Fe2SSe (P4mm), sheet, 2 layers by rev-vdW-DF2 (remark: doubtful) -> avg. NN distance r$_{NN}$ 2.193 angstrom, z$_{max}$ − z$_{min}$ of the atomic positions 7.859 angstrom, mean interlayer distance 5.246 angstrom
YCu, (110) film, about 7 Å thick, with Gd for the outermost Y by DFT (PBE) -> avg. NN distance r$_{NN}$ 2.933 angstrom, z$_{max}$ − z$_{min}$ of the atomic positions 5.011 angstrom, minimum distance d$_{min}$ from a substitution site to any atom in the rest of the slab 3.021 angstrom
Mo$_{4}$SSe$_{7}$ (Cm), ultrathin sheet, 2L by r2SCAN+D3(BJ) -> avg. NN distance r$_{NN}$ 2.483 angstrom, z$_{max}$ − z$_{min}$ of the atomic positions 9.851 angstrom, mean interlayer distance 6.489 angstrom
CoRuSi$_{2}$, (001)-cut slab, approx. thickness 9 Å, Ni instead of the outermost Ru by DFT (PBEsol) -> avg. NN distance r$_{NN}$ 2.304 angstrom, z$_{max}$ − z$_{min}$ of the atomic positions 7.299 angstrom, minimum distance d$_{min}$ from a substitution site to any atom in the rest of the slab 2.273 angstrom
NiPdRuSi$_{6}$ (I4mm), (100) slab, 3.9-Å-thick slab by DFT (PBE) -> avg. NN distance r$_{NN}$ 2.361 angstrom, geometric slab thickness excluding atomic radii 3.248 angstrom, smallest interatomic separation 2.254 angstrom
CdMgSe$_{2}$ (R3m), (11$\bar{2}$0) slab, 10.8-Å-thick slab by r2SCAN meta-GGA -> avg. NN distance r$_{NN}$ 2.558 angstrom, geometric slab thickness excluding atomic radii 9.008 angstrom, smallest interatomic separation 2.502 angstrom
fluorite-type CoSi$_{2}$ (Fm$\bar{3}$m), (111) slab, 6.1-Å-thick slab by DFT (PBEsol) -> avg. NN distance r$_{NN}$ 2.277 angstrom, geometric slab thickness excluding atomic radii 4.422 angstrom, smallest interatomic separation 2.269 angstrom
Sn$_{3}$SeTe$_{2}$ (P$\bar{3}$m1), (10$\bar{1}$0) slab, 15.1-Å-thick slab by DFT (PBEsol) -> avg. NN distance r$_{NN}$ 2.943 angstrom, geometric slab thickness excluding atomic radii 14.00 angstrom, smallest interatomic separation 2.790 angstrom